First-principles data

crystal  space group  case  method  remark  result
Br2Sn  Pnma, no. 62  on the lattice of SnCl2  rev-vdW-DF2  -  mean distance to the closest neighbouring atom 2.914 Å; d_avg (Br site to first-shell neighbours) 2.966 Å
GeMg4O8Si  P3m1, no. 156  -  rigid-ion Morse (force field)  without LO-TO splitting  highest Γ-point phonon frequency 887 1/cm